compound	symmetry	case	theory	remark	result
LaSi₂SrZn₂	No. 164	-	LAK	-	density of states N(E) averaged over approximately EF ± 0.2 eV 0.359 states/eV per atom
V4W3	I4/mmm	-	r2SCAN	-	density of states N(E) averaged over approximately EF ± 0.2 eV 1.021 states/eV per atom
CoGe₂Ir	No. 4	-	rSCAN	-	density of states N(E) averaged over approximately EF ± 0.2 eV 0.340 states/eV per atom
Sc5Rh4Cu	P4/mmm	+4.5% shear strain between [100] and [001]	PBEsol	-	density of states N(E) averaged over approximately EF ± 0.2 eV 0.433 states/eV per atom; E_strained − E_unstrained 5.791 meV/atom; shearing stress 2.601 GPa
InTa₇	No. 65	-	MGGAC	-	density of states N(E) averaged over approximately EF ± 0.2 eV 0.748 states/eV per atom
Al₂Hf₆Pt	No. 189	uniaxially strained by -0.8% along [11̄00]	WC	-	density of states N(E) averaged over approximately EF ± 0.2 eV 0.879 states/eV per atom
CoGe	No. 194	input structure: wurtzite (B4)	r²SCAN+rVV10	-	density of states N(E) averaged over approximately EF ± 0.2 eV 0.903 states/eV per atom; Fermi-surface average of vF 3.367 10⁵ m/s; ΔE (vs. C2/m phase) 515.4 meV/atom
AsNbTi	No. 129	in the unit cell of TiNbSb	PBEsol	-	density of states N(E) averaged over approximately EF ± 0.2 eV 0.749 states/eV per atom
Ag₂SbSe₄Sn	No. 10	-3.6% (001) biaxial strain	v2-sregTM	-	density of states N(E) averaged over approximately EF ± 0.2 eV 0.198 states/eV per atom
Co₅MgZr₄	No. 123	in the unit cell of MgTi₄Co₅	LDA	doubtful	density of states N(E) averaged over approximately EF ± 0.2 eV 0.751 states/eV per atom
AgBiNi₃Sb₂	No. 8	uniaxially strained by -0.75% along [001]	LDA	-	density of states N(E) averaged over approximately EF ± 0.2 eV 0.445 states/eV per atom
MgPt₃	No. 139	-	LDA	-	density of states N(E) averaged over approximately EF ± 0.2 eV 1.114 states/eV per atom; Fermi-surface average of vF 2.506 10⁵ m/s
Au₃Ta	No. 139	-	r²SCAN+SOC	-	density of states N(E) averaged over approximately EF ± 0.2 eV 0.343 states/eV per atom; Fermi-surface average of vF 5.627 10⁵ m/s
ordered AgGe₀.₅Si₀.₅Te₂	No. 42	uniaxially strained by -1% along [001]	PBEsol	-	density of states N(E) averaged over approximately EF ± 0.2 eV 0.062 states/eV per atom; E_strained − E_unstrained 0.221 meV/atom; uniaxial tensile stress (negative in compression) -0.215 GPa
NbPbAs	P4/nmm	-	LAK	-	density of states N(E) averaged over approximately EF ± 0.2 eV 0.492 states/eV per atom
ZrSeTe	P3m1	+1.2% biaxial strain in the (0001) plane	optB88-vdW	-	density of states N(E) averaged over approximately EF ± 0.2 eV 0.201 states/eV per atom
CuSb₃Ti₂	No. 115	sheared by +3.6% between the [100] and [001] axes	r2SCAN	-	density of states N(E) averaged over approximately EF ± 0.2 eV 0.690 states/eV per atom; E_strained − E_unstrained 3.500 meV/atom; shearing stress 1.576 GPa
AlOZr₂	No. 194	-	PBEsol	-	density of states N(E) averaged over approximately EF ± 0.2 eV 0.652 states/eV per atom; Voigt–Reuss–Hill shear modulus 78.66 GPa; Young's modulus E in the Hill approximation 200.7 GPa; C11 235.2 GPa; C12 76.34 GPa; C13 122.7 GPa
Tl2CuNiCl6	P-3m1	-	WC	-	density of states N(E) averaged over approximately EF ± 0.2 eV 0.416 states/eV per atom; spin polarisation near the Fermi level 90.02 %; maximum local spin moment 1.339 μ_B
Cr₃Ge	No. 225	-	PBEsol	doubtful	density of states N(E) averaged over approximately EF ± 0.2 eV 0.878 states/eV per atom; Fermi-surface average of vF 2.305 10⁵ m/s; spin polarisation near the Fermi level -33.92 %; Voigt–Reuss–Hill shear modulus 67.60 GPa; Young's modulus E in the Hill approximation 178.1 GPa; C11 214.4 GPa
Bi-IV	-	-1.5% (010) biaxial strain	LDA	-	density of states N(E) averaged over approximately EF ± 0.2 eV 0.537 states/eV per atom
Ti2Ge3	C2/m	-	PBEsol	-	density of states N(E) averaged over approximately EF ± 0.2 eV 0.437 states/eV per atom
Ga₂GeO₆Zn	No. 123	-	LAK	-	density of states N(E) averaged over approximately EF ± 0.2 eV 0.251 states/eV per atom
PdTaF6	Fm-3m	at 2 GPa	PBEsol	doubtful: the average over energy may be far from the value at the Fermi level itself, and can even change the other way	density of states N(E) averaged over approximately EF ± 0.2 eV 0.965 states/eV per atom
ordered In₀.₅Al₀.₅Ni	No. 123	-	r²SCAN+rVV10	-	density of states N(E) averaged over approximately EF ± 0.2 eV 0.439 states/eV per atom; Fermi-surface average of vF 6.514 10⁵ m/s
ordered Ge₀.₅Sn₀.₅P₀.₅As₀.₅	No. 24	-	HSE06	-	density of states N(E) averaged over approximately EF ± 0.2 eV 0.190 states/eV per atom
CuPPtTe₂	No. 36	-	r2SCAN	-	density of states N(E) averaged over approximately EF ± 0.2 eV 0.210 states/eV per atom
Zr2N2Te	P-3m1	+1.5% uniaxial strain along [11-20]	r²SCAN-L	-	density of states N(E) averaged over approximately EF ± 0.2 eV 0.111 states/eV per atom
Hg₃S₄Sn	No. 221	-	vdW-DF3-opt2	-	density of states N(E) averaged over approximately EF ± 0.2 eV 0.190 states/eV per atom
CuSn₂	No. 225	-	rSCAN	doubtful	density of states N(E) averaged over approximately EF ± 0.2 eV 0.452 states/eV per atom; Fermi-surface average of vF 11.48 10⁵ m/s
Nb8Au	I4/mmm	+2% biaxial strain in the (001) plane	r²SCAN+SOC	-	density of states N(E) averaged over approximately EF ± 0.2 eV 0.851 states/eV per atom
LaV2	P6/mmm	-	HSE06	not the ground state; doubtful: it relaxed to a cell whose proportions differ from the given one's by over 8%	density of states N(E) averaged over approximately EF ± 0.2 eV 1.189 states/eV per atom; Fermi-surface average of vF 3.459 10⁵ m/s